We ran B3LYP-D4/C-PCM on the fifth transition state in the aqueous oxidation of the Si-P bond of SiH2(OH)-PH2 (a cluster model of phosphorus-doped silicon) by peracetic acid (3 further explicit waters, etchant at 1 mol/L, multistep oxidation; at this point: Si-P breaks and 2 H transfers) and found that its internuclear distance of the scissile Si–P bond to the leaving group is 2.444 angstrom and its magnitude of the imaginary vibrational frequency is 594 1/cm.
We ran DFT-r2SCAN on the Si_Cu–P_Cu defect pair in cubic copper (Cu) (Fm-3m) (108 atoms in the defect-free supercell) and found that its d(Si–P) in the lowest-energy structure found is 3.70 angstrom.